{"formula": "rhombohedral CsRbKCu3AsP", "sg": "R3m, rhombohedral", "case": "2/2 superlattice", "xc": "HSE", "D_calc [g/cm^3]": 4.099, "average nearest-neighbor distance [Å]": 2.760, "a [Å]": 6.169, "lattice constant c [Å]": 40.85, "average distance from Rb to its 14 nearest neighbors [Å]": 3.641, "average distance from Cs to its 14 nearest neighbors [Å]": 3.686}
{"formula": "monoclinic SiGe", "sg": "P21, monoclinic", "case": "4/4 superlattice", "xc": "HSEsol", "threshold energy for strong absorption (10 per micrometer) [eV]": 1.754, "power reflection coefficient at 589 nm [%]": 53.22, "index of refraction at 589 nm": 6.149, "extinction coefficient at 589 nm": 1.211, "index of refraction at 193 nm": 0.967, "extinction coefficient at 193 nm": 2.805}